crystal	space group	case	method	shortest C–S bond length, q = +6 [Å]	C dopant offset from the lattice site at q = +6 [Å]	shortest C–S bond length, q = +2 [Å]	C dopant offset from the lattice site at q = +2 [Å]	shortest C–S bond length, q = 0 [Å]	C dopant offset from the lattice site at q = 0 [Å]
stibnite Sb2S3	Pnma	C on S's site, on the 4c site with 3 Sb neighbours at a mean 2.72 Å	hybrid DFT (HSE06)	1.63	2.68	1.78	2.90	1.81	1.24